Calculated properties

According to mBJ, indium bismuth oxide (InBiO4) in No. 65 has a mean electron mass of 0.20 electron masses.

According to DFT (LDA), LaGeTaO6 in No. 163 has a mean electron mass of 1.02 electron masses.

At the optB88-vdW level, Li2Sc2STe3 in No. 5 shows a mean electron mass of 1.19 electron masses.

At the DFT (r2SCAN) level, ScAl4Sb4P in No. 82 (remark: doubtful) shows a mean electron mass of 0.65 electron masses.

According to DFT-PBEsol, CsLuSSe in R3m has a mean electron mass of 0.45 electron masses.

According to hybrid DFT (HSE06), cesium tin mercury bromide (Cs2SnHgBr6) in No. 148 has a mean electron mass of 0.21 electron masses.

At the PBEsol+U level, cadmium magnesium zinc telluride (Cd2Mg3ZnTe6) in No. 1 shows a mean electron mass of 0.12 electron masses.

According to hybrid DFT (HSE06), CsScCdCl6 in P312 (remark: doubtful) has a mean electron mass of 1.33 electron masses.